First-principles data

r2SCAN+D3(BJ)-ATM predicts that a neutral helium interstitial (He_i) in LiBa3Nb2O9 (P-3m1) (30-atom cell, from the pure elements) (remark: doubtful: the cells may differ in a second way, such as a distortion that only some of them made, so their differences needn't come from the stated change) has an E_form of 0.0 eV.

GGA-PBEsol predicts that a neutral Ni vacancy (next to 10 Ni and 2 Zn) in Ni7Zn (Fm-3m) (32-atom cell, Ni-rich) has an E_form of 1.6 eV.

r²SCAN gives a neutral missing tungsten atom (VW) (next to 4 Ta and 4 W) in Ta2Nb2W7Mo (P3m1) (36-atom cell, from the pure elements) an E_form of 4.2 eV.

GGA-PBEsol predicts that a neutral aluminum self-interstitial (Al_i) in RuPt2CuAl2 (P-4m2) (24-atom cell, from the pure elements) has an E_form of -3.2 eV.